Computed values

Q: What does r²SCAN+rVV10 give for SiMe3(OMe) adsorbed on bare TiN(100) (coverage 0.86 per nm², intact)?
A: The shortest O-Ti bond length between adsorbate and surface is 2.38 Å, the largest change in d(Si–O) from the free to the adsorbed molecule is 0.036 Å, the largest change in d(C–O) from the free to the adsorbed molecule is 0.022 Å and the largest change in d(Si–C) from the free to the adsorbed molecule is 0.012 Å.

Task: estimate the optB88-vdW result for Ti(OMe)4 adsorbed on bare C54-TiSi2(001) (coverage 0.64 per nm², intact) (remark: the thin slab distorts; the surface is metastable, as it has a lower form; a bond of the surface opens).
Answer: shortest O-Ti bond length between adsorbate and surface 1.97 Å